| Crystal | Space group | System | Method | DOS near EF (about ±0.4 eV) [states/eV per atom] |
|---|---|---|---|---|
| Hf2Zr3C2N3 | R3m | P substituting for C (next to 3 Hf and 3 Zr), 1 in 8 | HSE06 | 0.203 |
| intermetallic CaMg8Rh4 | #12 | B_i^{×}, 26-atom host supercell | HSEsol | 0.326 |